- splitting of the silicon model compound SiH<sub>2</sub>(OH)-SiH(SiH<sub>3</sub>)<sub>2</sub> at the Si-Si bond by the F⁻ anion in water, explicit solvation by 3 further H2O, 1 mol dm⁻³ etchant, by an associative mechanism: DLPNO-CCSD(T)/CBS//B3LYP-D4 plus ωB97M-V/SMD solvation (remark: this method missed its lab check; the change with temperature is unreliable) log10 of the per-bond transition state theory rate in s⁻¹ at 80 °C in 1 M etchant 4.7
- the aqueous cleavage of the Si-Si bond of Si(OH)3-SiH3 (a cluster model of silicon) by water (helped by NH3), 3 further explicit waters, etchant at 1 mol/L, associative path: PBE0-D3(BJ)/SMD//B3LYP-D4 (remark: this method missed its lab check; the change with temperature is unreliable) log10 of the per-bond transition state theory rate in s⁻¹ at 80 °C in 1 M etchant 2.2
- Si–O bond breaking in Si(OH)<sub>3</sub>-OTi(OH)<sub>3</sub> (a cluster representing titanium silicate) via H<sub>3</sub>O⁺-assisted hydrolysis in water, explicit solvation by 3 further H2O, 1 mol dm⁻³ etchant, by an associative mechanism: ωB97M-V/C-PCM//B3LYP-D4 (remark: this method missed its lab check; the change with temperature is unreliable; the metal has fewer neighbors than in many solids, so may react far more easily than its film; the metal may hold too few waters; forms with a further bridge, which can be much lower, were left out) log10 of the per-bond transition state theory rate in s⁻¹ at 80 °C in 1 M etchant 0.1, log10 of the per-bond transition state theory rate in s⁻¹ at 160 °C in 1 M etchant 0.3
- Si–N bond cleavage by H2O, aided by H<sub>2</sub>PO<sub>4</sub>⁻(aq), in the Si(OH)<sub>3</sub>-N(SiH<sub>3</sub>)<sub>2</sub> cluster model of silicon nitride, explicit solvation by 3 further H2O, 1 mol dm⁻³ etchant, by an associative mechanism: PBE0-D3(BJ)/SMD//B3LYP-D4 (remark: this method missed its lab check; the change with temperature is unreliable; ωB97M-V's Si-N barriers are far below those from measured etch rates) log10 of the per-bond transition state theory rate in s⁻¹ at 80 °C in 1 M etchant -0.9, log10 of the per-bond transition state theory rate in s⁻¹ at 160 °C in 1 M etchant -0.3
- the aqueous cleavage of the Ge-Si bond of Ge(SiH3)(OH)2-SiH3 (a cluster model of SiGe) by HF with HCl, 3 further explicit waters, etchant at 1 mol/L, its parts already together, associative path: r²SCAN-D4/SMD//B3LYP-D4 (remark: this method missed its lab check; the change with temperature is unreliable; ωB97M-V's barriers for Ge and SiGe are far above those from measured etch rates) per-bond log10 TST rate (rate in s⁻¹) for 1 M preassociated etchant at T = 80 °C -8.5
- aqueous-phase reaction of H<sub>2</sub>F<sub>3</sub>⁻ with SiH<sub>2</sub>(SiH<sub>3</sub>)-SiH<sub>3</sub> (Si cluster model) that breaks the Si-Si bond, explicit solvation by 3 further H2O, 1 mol dm⁻³ etchant, by an associative mechanism: r²SCAN-D4/SMD//B3LYP-D4 (remark: this method missed its lab check; the change with temperature is unreliable) log10 of the per-bond transition state theory rate in s⁻¹ at 80 °C in 1 M etchant -2.9
- hydrolysis of the Si–Sn bond in the SiGeSn cluster model SiH<sub>3</sub>-SnH<sub>3</sub> by H2O in aqueous solution, 3 additional explicit water molecules, pure water, direct pathway without an adduct: DLPNO-CCSD(T)/CBS//B3LYP-D4 plus ωB97M-V/SMD solvation (remark: this method missed its lab check; the change with temperature is unreliable) log10 of the Eyring rate constant per bond (s⁻¹) in pure water at 80 °C -0.7, log10 of the Eyring rate constant per bond (s⁻¹) in pure water at 160 °C 0.6
- HF attack on a Si(OSiH<sub>3</sub>)F<sub>2</sub>-OSiH<sub>3</sub> cluster representing SiO<sub>2</sub> with Si–O bond rupture in aqueous medium, explicit solvation by 2 further H2O, 1 mol dm⁻³ etchant, by an associative mechanism: DLPNO-CCSD(T)/CBS//B3LYP-D4 plus ωB97M-V/SMD solvation (remark: this method missed its lab check; the change with temperature is unreliable; rough, as its top isn't a saddle) log10 of the per-bond transition state theory rate in s⁻¹ at 80 °C in 1 M etchant 3.1